Calculated properties

- α-cristobalite SiO2(101) with a single-silanol density of 4.9 nm⁻², reaction O-BCl(OH)* + H2O → O-B(OH)2* + HCl (co-reactant's ligand exchange; following O-H* + BCl3 → O-BCl2* + HCl and then O-BCl2* + H2O → O-BCl(OH)* + HCl; the grafted B is bonded to one O of the surface), 1.63 nm² cell: r²SCAN+rVV10 length of the new B-O bond in the product 1.37 Å, length of the new H-O bond in the product 0.97 Å